DFT results

compound & space group & system & method & remark & result \\
\hline
AlIn$_2$Sb$_3$ & I$\bar{4}$m2 & Mg$_{In}$, in the growth regime where the defect forms most readily & r2SCAN+rVV10 with HSE06 band edges & - & formation energy at the VBM for charge state 0 0.68 eV; formation energy at the VBM for charge state -1 0.70 eV \\
ZnGeAsP & Cc & V$_{Ge}$, in the growth regime where the defect forms most readily & r2SCAN with HSE06 band edges & - & formation energy at the VBM for charge state 0 1.66 eV; formation energy at the VBM for charge state -1 3.11 eV; formation energy at the VBM for charge state -2 4.28 eV; formation energy at the VBM for charge state -3 5.66 eV; formation energy at the VBM for charge state -4 7.03 eV \\
LuGG garnet & - & V$_{O}$, in the growth regime where the defect forms most readily & r2SCAN with HSE06 band edges & further charges may be stable & formation energy at the VBM for charge state +2 -4.34 eV; formation energy at the VBM for charge state +1 -1.65 eV; formation energy at the VBM for charge state 0 1.26 eV \\